DFT results

formula	space group	system	theory	remark	result
corundum (aluminium oxide)	-	N-for-O substitution neighboring a Si-for-Al substitution, charge +1, spin 1/2, about C1 symmetry, nucleus: O with 1 Si at 1.86 Å and 3 Al at 1.89 to 2.01 Å, 2.56 Å from the atom with the most spin	r2SCAN on HSE06 geometries	-	¹⁷O C_Q 2.64 MHz; integrated spin magnetization in the atom's Voronoi volume 0.035 electrons
HfO2	Pca21	Al on Hf's site next to a vacancy of O, charge 0, spin 1/2, on the O site with 4 Hf at a mean 2.18 Å, about C1 symmetry, nucleus: O with 4 Hf at 2.12 to 2.32 Å, 4.12 Å from the atom with the most spin	HSE06	the electron may be partly the host's own; the sign means little, as η is near 1	¹⁷O C_Q -1.17 MHz; asymmetry of the EFG tensor 0.99